[LDA] GeMgN₂ (#166): electron effective mass = 0.39 electron masses